Calculated properties

| compound | case | functional | remark | lower bound on log10 of the NiSi(010):SiO2 uptake-rate ratio at 150 °C | lower bound on log10 of the NiSi(010):SiO2 uptake-rate ratio at 250 °C | lower bound on log10 of the NiSi(010):SiO2 uptake-rate ratio at 350 °C | upper limit of lg(R_NiSi(010)/R_SiO2) at T = 150 °C | upper limit of lg(R_NiSi(010)/R_SiO2) at T = 250 °C | upper limit of lg(R_NiSi(010)/R_SiO2) at T = 350 °C |
|---|---|---|---|---|---|---|---|---|---|
| bare NiSi(010), in the setting Pnma, whose b is the shortest axis versus amorphous SiO2 with 4.1 OH per nm² | initial uptake of HfCl4 after the inhibitor butanethiol (100 Pa; a layer with a one-molecule gap in each cell wherever it stays), precursor at 10 Pa | transition-state theory on r²SCAN+rVV10 (no better than guessing on published processes) | this method missed its lab check on sticking probabilities; first steps on ideal surfaces, not a film's selectivity; one patch of a glass that a learned potential made; the limits are for a further step that takes 1 s or no time; the slab has a lower form; this approach missed its lab check on selectivity; uptake on NiSi(010) is rough | -8.3 | -10.0 | -11.1 | 0.0 | 0.0 | 0.0 |